DFT results

Within r2SCAN+rVV10, monoclinic BiGeSe4 (P2_1/c) is found to have a calculated density of 5.59 g/cm³, a formation energy with respect to competing phases of 41 meV atom⁻¹ and a cohesive energy per atom of 3.19 eV/atom.

Y4FeAs4O (P21/m) was studied in r2SCAN+rVV10, where its formation energy from the elements equals -1.83 eV/atom.